DFT results

amorphous SiO2 with 4.1 OH/nm², band of the bend of OH bonded to Si (mixed with the Si-O stretch of OH bonded to Si; motion of the slab's own bonds; the lower in wavenumber of 2 such; one mode per cell) at the reacting site before the step O-H* + SiH2I2 → O-SiH2I* + HI, 1.5 nm² cell / r2SCAN+rVV10 (remark: one small patch, and a learned potential made the glass; less sure, as it couples to atoms that were held) / share of the named motion in the band: 62 %